Calculated properties

formula	symmetry	system	theory	remark	result
the gas-phase dissociative electron attachment e⁻ + MoI5 → MoI4⁻ + I	-	-	CCSD(T)//ωB97X-D3(BJ)	not checked against measurements; a large triples correction	E<sub>th</sub> (thermochemical, 0 K) -2.37 eV
a-Si<sub>3</sub>N<sub>4</sub> surface bearing 4.3 NH<sub>2</sub> groups and 4.3 NH groups per nm²	-	reaction N-H* + Ru(tmm)(CO)3 → N-Ru(CO)3(tmm·H)* (Ru(tmm)(CO)3 = tricarbonyl(trimethylenemethane)ruthenium) at a full inhibitor layer of butylamine (bound by BuNH2 → C4H11N*; 1.7 per nm²), less one molecule per cell,, slab cell with a surface area of 1.16 nm²	HSE06-D3(BJ)//r2SCAN+rVV10	not checked against measurements; a lower path may exist; from a constrained structure, not a true saddle; its edge-sharing tetrahedra may be unusually reactive; one patch of a glass that a learned potential made; the slab has a lower form; the true top may be higher	energy of the transition state with respect to the separated reactants 0.30 eV; reaction barrier from the adsorbed state 1.11 eV; TS energy on the inhibited surface relative to that on the uninhibited surface, each at its best site -0.05 eV
monoclinic HfO<sub>2</sub>, space group P21/c, with Y on 6.25% and Ta on 6.25% of cation sites	-	coherent with the (001) plane of the polar phase at 0% biaxial strain, in its own most stable orientation, one SQS supercell (Hf<sub>28</sub>Y<sub>2</sub>Ta<sub>2</sub>O<sub>64</sub>)	LDA	not checked against measurements	mean static k value at fixed strain 17.9; static permittivity normal to the film at fixed strain, with its long axis along the film's normal and its twofold axis in the film's plane 14.8; ε<sub>∞</sub> (mean) 5.04; smallest principal component of the clamped static dielectric tensor 14.5; intermediate principal value of the clamped static dielectric tensor 19.1; largest eigenvalue of the static dielectric tensor at fixed strain 20.1
an extra Sb atom in organosilicate glass (SiCOH) with CH2 as a quarter of its bridges	-	charge +2, Fermi level at mid-gap, mean over cells' lowest sites	r²SCAN	not checked against measurements; the glass is a bond-switching model	heat of solution relative to bulk Sb 6.02 eV; solution energy referenced to the isolated Sb atom 3.48 eV
GaN(0001)–HfO<sub>2</sub> interface structure	-	Hf atom (bonded to 5 O at 2.01 to 2.28 Å and 1 N at 2.25 Å; 1.1 Å into the amorphous HfO2 from the interface at the N face (000-1) of GaN) in a stack	HSE06 ΔSCF	atoms' shifts narrowly missed their lab check; one small model of the interface; the frozen core made Hf's shifts 21% too large in test molecules	Hf 4f chemical shift from the average binding energy in the bulk-like region of the amorphous HfO<sub>2</sub> -0.20 eV
gas-phase silylation Ru(EtCp)(dmpd) + SiH4 → Ru(SiH3)(dmpd) + EtCpH	-	EtCpH: 1-ethylcyclopentadiene, dmpd: 2,4-dimethylpentadienyl	transition-state theory with Eckart tunneling on r2SCAN-D4//ωB97X-D3(BJ)	not checked against measurements; in ωB97M-V at 300 °C it's limited by the products' separation, so only an upper bound; part of the path wasn't followed, so the barrier may be higher	log₁₀[k<sub>∞</sub>(100 °C)/(cm³ molec⁻¹ s⁻¹)] -41.4; log₁₀[k<sub>∞</sub>(200 °C)/(cm³ molec⁻¹ s⁻¹)] -33.9; log₁₀[k<sub>∞</sub>(300 °C)/(cm³ molec⁻¹ s⁻¹)] -29.0; log₁₀[k<sub>∞</sub>(400 °C)/(cm³ molec⁻¹ s⁻¹)] -25.5
gaseous WCl5(PMe3)⁻	-	anion of: pentachloro(trimethylphosphine)tungsten	ωB97M-V//ωB97X-D3(BJ)	-	ground state multiplicity M 3
hydroxylated tetragonal SrTiO3(001), SrO-ended, with 3.3 OH that bridge two Sr and 3.3 lattice OH per nm²	-	etch step *Sr + *OH + HF(g) + NH3(g) → *Sr-F + H2O(g) + NH3(g) (HF turning OH into H2O, with NH3 as the proton's relay, with its F going to Sr), A = 1.21 nm² per surface cell	r2SCAN+rVV10	the saddle covers only a later part of the step; the saddle may be that of another motion; the surface is metastable, as it has a lower form	O–Sr distance at the saddle point, longer of two bonds broken by the reaction 4.24 angstrom; lower-bound estimate of the imaginary harmonic frequency at the transition state 60 cm-1
O vacancy filled by one H in amorphous In-Ga-Zn oxide, In:Ga:Zn atomic ratio 2:3:1	-	4-site average, 2 In + 2 Ga coordination, E<sub>F</sub> = E<sub>C</sub>, ½O<sub>2</sub> and ½H<sub>2</sub> references	HSE06	a learned potential made the glass; not checked against measurements; some of its traps are shallow in r2SCAN, and may ionise in a larger cell	formation energy in charge state -1 4.79 eV
baddeleyite-type HfO<sub>2</sub>	-	Ir<sub>i</sub>, overall spin moment 1 μB when the defect charge is 0, 0 μB when it is -1, metastable arrangement when it is -1	r²SCAN	one charge is never the lowest (negative U); the host also self-traps holes; such barriers missed their lab check, and real ones can be far lower	activation barrier for capture of a hole at charge -1, Marcus model 0.69 eV
the second intermediate in the aqueous oxidation of the Si-Si bond of Si(OH)3-SiH2OH (a cluster model of silicon) by HO2⁻	-	3 further explicit waters, etchant at 1 mol/L, multistep oxidation; at this point: adduct	B3LYP-D4/C-PCM	-	Si–Si(leaving group) distance 2.365 angstrom
Ti substituting for one Si atom at a depth of 4.4 Å in Si-terminated tetragonal WSi<sub>2</sub>(112)	-	-	rev-vdW-DF2	this method missed its lab check on pure metals	substitutional energy of Ti at the Si site (μ_Ti and μ_Si from the pure solids) 0.55 eV
gas-phase ion-pair formation e⁻ + GeCl3(dmae) → GeCl3⁻ + dmae⁺ (rearranged) + e⁻	-	dmae: 2-dimethylaminoethoxo	PBE0-D3(BJ)//ωB97X-D3(BJ)	not checked against measurements	E<sub>th</sub> (thermochemical, 0 K) 4.81 eV
wurtzite ZnO with Cd on 25% of the cation sites	-	stress-free, one quasi-random Zn36Cd12O48 cell	r2SCAN+rVV10	not checked against measurements	ε<sub>11</sub>^S (static, ⊥ c) 9.69; ε<sub>33</sub>^S (static) 10.57
inner-sphere complex formation in water ([ZrCl(H<sub>2</sub>O)<sub>7</sub>]³⁺ + Cl⁻ ⇌ [ZrCl<sub>2</sub>(H<sub>2</sub>O)<sub>6</sub>]²⁺ + H<sub>2</sub>O)	-	-	LC-ωPBE-D3(BJ)/SMD//B3LYP-D4 with no outer waters	the same calculation in ωB97M-V/SMD missed its lab check; the method's mean absolute error on like measurements is 8.8 log units	log10 of the stability constant at 25 °C 9.4
polar orthorhombic (Pca21) HfO2 with Ga on 12.5% of the cation sites and Ta on 12.5% of the cation sites	-	stress-free, one quasi-random Hf24Ga4Ta4O64 cell, lowest unconstrained path found for polarization reversal in 32 formula units	r2SCAN+rVV10	not checked against measurements; the saddle is unconfirmed	transition-state energy for polarization switching, relative to the initial polar state 13.5 meV per formula unit
dissociative ionization of gas-phase ReOCl by electron impact to give ReCl⁺ + O + 2e⁻	-	-	ωB97M-V//ωB97X-D3(BJ)	not checked against measurements; includes a large, rough spin-orbit shift	E<sub>th</sub> (thermochemical, 0 K) 14.53 eV
cubic Ta	Im-3m, No. 229	S replacing Ta at the coherent twin interface with (112) twin plane, translated along the interface relative to the ideal geometry	r²SCAN	-	Bader charge of S at the site nearest the fault plane -1.39 e; nearest-neighbor distance of S on the site nearest the fault plane 2.475 angstrom; Bader charge of S far from the fault -1.33 e; shortest bond length of S in the bulk-like region away from the fault 2.499 angstrom; relaxation volume at a bulk-like site far from the fault plane -1.0 Å³
rutile GeO2	P42/mnm	C on Ge's site	HSE06	this charge state isn't settled	shortest C–O bond length, q = +4 1.29 angstrom; carbon displacement from the lattice site in the +4 charge state 1.00 angstrom; shortest C–O bond length, q = +3 1.37 angstrom; carbon displacement from the lattice site in the +3 charge state 0.71 angstrom; shortest C–O bond length, q = +1 1.28 angstrom; carbon displacement from the lattice site in the +1 charge state 1.08 angstrom
hydroxylated alpha-Al<sub>2</sub>O<sub>3</sub> (0001) carrying 15.3 × 10¹⁴ bridging OH/cm²	-	gain peak (mostly the symmetric C-H stretch of CH3 bonded to N) in the infrared difference spectrum (after less before, reacting groups only, field normal to the surface, 20 cm-1 line width) of the step O-H* + SiMe2(NMe2)2 → O-SiMe2(NMe2)* + HNMe2, A<sub>cell</sub> = 1.4 nm²	r2SCAN+rVV10	not checked against measurements; the product may have lower forms	IR intensity gained per cell (single-line equivalent at equal height) 150 km/mol
amorphous InGaZnO<sub>4</sub> generated with a cooling rate of 3 K/ps	-	Zn atom (neighbours O at 1.95, 1.98, 2.04 and 2.08 Å; nearest metal Ga at 3.18 Å), quenched sample no. 8, free of defects	HSE06 ΔSCF on r2SCAN geometries	not checked against measurements; a learned potential made the glass	Zn 2p XPS binding energy shift vs. the mean over Zn atoms in the defect-free film 0.15 eV
aqueous half-reaction [MoF(OH)3(H2O)2] + e⁻ ⇌ [MoF(OH)3(H2O)2]⁻	-	-	ωB97M-V/SMD//B3LYP-D4 with no outer waters and a literature proton hydration energy	this method missed its lab check; the method's mean absolute error on like measurements is 0.49 V	standard reduction potential E° versus the standard hydrogen electrode -0.84 V
gaseous WOBr4	-	name: tetrabromooxotungsten	binary-encounter-Bethe (BEB) theory on Hartree-Fock orbitals with an ωB97M-V threshold	not checked against measurements; Hartree-Fock's electronic state may differ from DFT's	total electron ionization cross section at 12 eV 0.458 Å²; total electron ionization cross section at 15 eV 2.94 Å²; total electron ionization cross section at 20 eV 7.88 Å²; total electron ionization cross section at 30 eV 14.1 Å²; total electron ionization cross section at 50 eV 18.8 Å²; total electron ionization cross section at 70 eV 19.5 Å²
surface reaction SiCl<sub>3</sub>CH<sub>3</sub>_ads → SiCl<sub>2</sub>CH<sub>3</sub>_ads + Cl_ads on single-crystal Cu(111)	-	-	RPBE//rev-vdW-DF2	not checked against measurements	reaction energy relative to isolated adsorbed species, without coadsorbate interactions 0.09 eV
amorphous In-Ga-Zn oxide (In:Ga:Zn = 1:3:2)	-	H atom (neighbours Ga at 1.57 Å (which has 3 O); nearest O at 2.48 and 2.65 Å) at an O vacancy holding one H (charge -1; as H on metal; the missing O was bonded to 1 In and 3 Ga; nearest metals Ga at 1.8 Å, Ga at 2.2 Å, In at 2.2 Å, Ga at 2.4 Å and Ga at 3.0 Å)	r²SCAN	such values missed their lab check, which had only other elements; a learned potential made the glass; metals trap two of the electrons, and in HSE06 such forms are almost never as stable as charge +1; includes a lasting rearrangement of the glass	²H C_Q 0.074 MHz; quadrupolar asymmetry 0.06
gas-phase reaction AlHF2 → AlF + HF	-	-	RPBE//PBE0-D3(BJ)	the same calculation in ωB97M-V missed its lab check on main-group barriers	one-step enthalpy of activation, 298 K 271.7 kJ mol⁻¹
post-reactive complex in the gas-phase abstraction reaction of IrF<sub>6</sub> with SiH<sub>3</sub> to give IrF<sub>5</sub> and SiH<sub>3</sub>F	-	total spin 1	ωB97M-V//ωB97X-D3(BJ)	not checked against measurements; strong spin-orbit coupling is left out	enthalpy at 298 K with respect to the infinitely separated reactants -434.2 kJ mol⁻¹
the reaction CCHCHCCHC* → CHCCHCHC* + C* on Ru(10-11)	-	-	optB88-vdW//rev-vdW-DF2	the same calculation in rev-vdW-DF2 missed its lab check; the barrier may be too low, as DFT didn't follow the whole path	activation barrier relative to the adsorbed reactant 1.32 eV
vanadium on Mo's site beside O on S's site in free-standing monolayer 2H-MoS2	-	-	HSE06	such sites, shapes and spins missed their lab check	nearest-neighbor V–O distance in charge state +1 1.95 angstrom; Bader charge on V (q = +1) 1.57 e; nearest-neighbor O–V distance in charge state +1 1.95 angstrom; Bader charge on O (q = +1) -1.10 e; M<sub>tot</sub> (spin only, q = 0) 1 Bohr magnetons; nearest-neighbor V–O distance in charge state 0 1.93 angstrom
interstitial N at the (113) twin boundary in C54 TiSi2	-	1.4 solute atoms per nm², with a the shortest axis and c the longest	PBEsol	not checked against measurements	E<sub>seg</sub> (best site, relative to the matching site in bulk TiSi<sub>2</sub>, negative if bound) -1.97 eV
tetragonal BaTiO3	P4mm	Zn on Ba's site	r²SCAN	the perfect host is probably unstable at 0 K; this charge state isn't settled	shortest Zn–O bond length, q = +4 1.99 angstrom; zinc displacement from the lattice site in the +4 charge state 1.09 angstrom
fcc Ir	Fm-3m	Mn on Ir's site next to a vacancy of Ir, in the lowest form on its migration path	r²SCAN	a rival form or path lies close; the same calculation in PBEsol missed its lab check	P<sub>min</sub>, lowest principal value of the elastic dipole tensor P<sub>ij</sub> (P > 0 for expansion) -14.2 eV; intermediate eigenvalue of the elastic dipole tensor (positive for lattice expansion) -14.0 eV; largest principal value of the elastic dipole tensor (positive for lattice expansion) -13.2 eV